| formula | case | method | remark | total energy difference with respect to the wurtzite phase [meV per formula unit] |
|---|---|---|---|---|
| zinc-blende-type ZnO alloyed with Na and B at cation fractions of 16.7% and 16.7%, respectively | zero external stress, random alloy modelled by one Zn32Na8B8O48 SQS | LDA | not checked against measurements | 1.9 |
| zinc-blende-type GaN alloyed with Be and Sn at cation fractions of 8.33% and 8.33%, respectively | zero external stress, random alloy modelled by one Ga40Be4Sn4N48 SQS | r2SCAN | not checked against measurements | -3.8 |
| rock salt ZnO with S on 8.33% of the anion sites | unstrained Zn48O44S4 supercell | HSE06 on r2SCAN+rVV10 geometries | the same calculation in r2SCAN+rVV10 missed its lab check | 332.7 |
| rock salt AlN with Ca on 16.7% of the cation sites and Sn on 16.7% of the cation sites | stress-free, one quasi-random Al32Ca8Sn8N48 cell | r2SCAN+rVV10 | this method missed its lab check | 330.3 |
| zinc blende ZnO with Li on 25% of the cation sites and B on 25% of the cation sites | stress-free, one quasi-random Zn24Li12B12O48 cell | LDA | not checked against measurements | 2.8 |
| rs-ZnO with 16.7 cation% Na and 16.7 cation% In | zero external stress, random alloy modelled by one Zn32Na8In8O48 SQS | HSE06 on r2SCAN+rVV10 geometries | the same calculation in r2SCAN+rVV10 missed its lab check | 57.9 |
| zinc-blende-type AlN alloyed with Zn and Ge at cation fractions of 4.17% and 4.17%, respectively | zero external stress, random alloy modelled by one Al44Zn2Ge2N48 SQS | LDA | not checked against measurements | 46.9 |
| rock salt Al0.75Sc0.25N with C on 2.08% of the anion sites and O on 2.08% of the anion sites | zero external stress, random alloy modelled by one Al36Sc12CN46O SQS | r2SCAN+rVV10 | this method missed its lab check | 167.2 |
| h-BN-like bulk AlN (layers kept flat) with 2.08% cation-site Hf and 2.08% anion-site C substitution | zero external stress, random alloy modelled by one Al47HfCN47 SQS | r2SCAN | not checked against measurements | 218.3 |
| layered hexagonal (held flat) GaN with Zn on 16.7% of the cation sites and Ge on 16.7% of the cation sites | stress-free, one quasi-random Ga32Zn8Ge8N48 cell | LDA | not checked against measurements | 450.3 |
| B3-type Zn0.67Mg0.33O:Sc with cation-site occupancies of 12.5% Sc and 6.25% compensating vacancies | zero external stress, random alloy modelled by one Zn23Mg16Sc6O48 SQS | PBEsol | not checked against measurements | 16.0 |
| zinc blende ZnS | σ = 0 | r2SCAN+rVV10 | not checked against measurements | -5.8 |
| rocksalt Al0.75Sc0.25N co-doped with 2.08% Hf on the cation sublattice and 2.08% C on the anion sublattice | zero external stress, random alloy modelled by one Al35Sc12HfCN47 SQS | r2SCAN+rVV10 | this method missed its lab check | 152.1 |
| layered hexagonal AlN alloyed with Li and P (8.33% and 8.33% of the cation sublattice, respectively), flat layers imposed | zero external stress, random alloy modelled by one Al40Li4P4N48 SQS | r2SCAN | not checked against measurements | 165.9 |
| rs-AlN with 12.5 cation% Be and 12.5 cation% Ti | zero external stress, random alloy modelled by one Al36Be6Ti6N48 SQS | r2SCAN+rVV10 | this method missed its lab check | 227.6 |
| layered hexagonal AlN alloyed with Ga and Y (12.5% and 12.5% of the cation sublattice, respectively), flat layers imposed | zero external stress, random alloy modelled by one Al36Ga6Y6N48 SQS | PBEsol | not checked against measurements | 203.5 |
| zinc-blende-type Al0.75Sc0.25N alloyed with Mg and Si at cation fractions of 2.08% and 2.08%, respectively | zero external stress, random alloy modelled by one Al34Sc12SiMgN48 SQS | PBEsol | not checked against measurements | 95.6 |
| zinc blende ZnO with Li on 8.33% of the cation sites and Sc on 8.33% of the cation sites | stress-free, one quasi-random Zn40Li4Sc4O48 cell | LDA | not checked against measurements | 7.2 |
| rocksalt Al0.75Sc0.25N co-doped with 8.33% Si on the cation sublattice and 8.33% C on the anion sublattice | zero external stress, random alloy modelled by one Al32Sc12Si4C4N44 SQS | r2SCAN | the same calculation in r2SCAN+rVV10 missed its lab check | 302.0 |
| zinc blende ZnO with La on 4.17% of the cation sites and compensating vacancies on 2.08% of the cation sites | stress-free, one quasi-random Zn45La2O48 cell | LDA | not checked against measurements | 12.2 |
| Li-doped zincblende Zn0.67Mg0.33O (4.17% cation substitution) with charge-compensating vacancies on 2.08% of the O sites | zero external stress, random alloy modelled by one Zn30Mg16Li2O47 SQS | r2SCAN | not checked against measurements | 33.8 |
| rs-GaN with 37.5 cation% Mg and 12.5 cation% W | zero external stress, random alloy modelled by one Ga24Mg18W6N48 SQS | PBEsol | the same calculation in r2SCAN+rVV10 missed its lab check | 151.8 |
| zinc blende ZnO with In on 12.5% of the cation sites and compensating vacancies on 6.25% of the cation sites | stress-free, one quasi-random Zn39In6O48 cell | r2SCAN+rVV10 | not checked against measurements | 24.1 |
| Mg-doped zinc-blende BeO (4.17% of cations replaced) | zero external stress, random alloy modelled by one Be46Mg2O48 SQS | PBEsol | not checked against measurements | 17.5 |
| Li-doped zincblende Zn0.67Mg0.33O (8.33% cation substitution) with charge-compensating vacancies on 4.17% of the O sites | zero external stress, random alloy modelled by one Zn28Mg16Li4O46 SQS | PBEsol | not checked against measurements | 31.2 |
| layered hexagonal GaN alloyed with Mg and Ge (16.7% and 16.7% of the cation sublattice, respectively), flat layers imposed | zero external stress, random alloy modelled by one Ga32Mg8Ge8N48 SQS | PBEsol | not checked against measurements | 383.3 |
| layered hexagonal GaN alloyed with Sr and Hf (8.33% and 8.33% of the cation sublattice, respectively), flat layers imposed | zero external stress, random alloy modelled by one Ga40Sr4Hf4N48 SQS | PBEsol | not checked against measurements | 355.4 |
| rock salt Zn0.67Mg0.33O with S on 8.33% of the anion sites | zero external stress, random alloy modelled by one Zn32Mg16O44S4 SQS | PBEsol | the same calculation in r2SCAN+rVV10 missed its lab check | 149.4 |
| layered hexagonal GaN alloyed with Zn and Sn (8.33% and 8.33% of the cation sublattice, respectively), flat layers imposed | zero external stress, random alloy modelled by one Ga40Zn4Sn4N48 SQS | r2SCAN | not checked against measurements | 428.2 |
| rock salt Al0.67Sc0.33N with Zn on 2.08% of the cation sites and O on 2.08% of the anion sites | stress-free, one quasi-random Al31Sc16ZnN47O cell | LDA | the same calculation in r2SCAN+rVV10 missed its lab check | 13.1 |
| zb-Zn0.67Mg0.33O with 4.17% S on the anion sublattice | zero external stress, random alloy modelled by one Zn32Mg16O46S2 SQS | LDA | not checked against measurements | 20.8 |
| aluminum-doped, cation-deficient Zn0.67Mg0.33O, hexagonal BN-like polymorph with planarity enforced, 4.17% dopant and 2.08% compensating vacancies on cation sites | zero external stress, random alloy modelled by one Zn29Mg16Al2O48 SQS | r2SCAN | not checked against measurements | 38.1 |